Simulation summary

Formula & Symmetry & Case & Theory & Calculated energy gap [eV] \\
\hline
CaY$_{2}$Cu$_{6}$ intermetallic & P6/mmm & - & HISS & 0.00 \\
Ta4CN3 & P-6m2 & (11-20) surface, 7.4 Å film & DFT (LDA) & 0.00 \\